PBEsol ΔSCF on r²SCAN geometries predicts that the C-Ga pair (C_N–Ga_Al) in wurtzite AlN (space group #186) (charge -1, atom: Al with 1 C at 1.89 Å and 3 N at 1.91 to 1.92 Å, 1.9 Å from the defect) (remark: such values missed their lab check, which had only other elements) has a core-level Al 2p binding-energy shift (relative to the perfect crystal) of -1.21 eV.

PBEsol ΔSCF on HSE06 geometries predicts that an Al atom (bonded to 1 O at 1.81 Å and 3 N at 1.89 to 1.91 Å; bonded to the added O; 1.7 Å into the Al0.25Ga0.75N from the interface at the N face (000-1) of Al0.25Ga0.75N) at an N dangling bond (backed by two Ga and one Al) with O in place of the N (charge 0; 1.2 Å into the Al0.25Ga0.75N from the interface at the N face (000-1) of Al0.25Ga0.75N) in a stack of Al2O3-on-Al0.25Ga0.75N heterostructure with (0001) substrate orientation (remark: atoms' shifts narrowly missed their lab check; one small model of the interface; the glass has partly ordered; the frozen core made Al's shifts 12% off in test molecules) has a core-level Al 2p binding-energy shift (relative to the mean line inside the Al0.25Ga0.75N without the defect) of 0.39 eV, an initial-state part of the Al 2p shift (relative to the mean line inside the Al0.25Ga0.75N without the defect) of 0.24 eV and a final-state (screening) part of the Al 2p shift (relative to the mean line inside the Al0.25Ga0.75N without the defect) of 0.15 eV.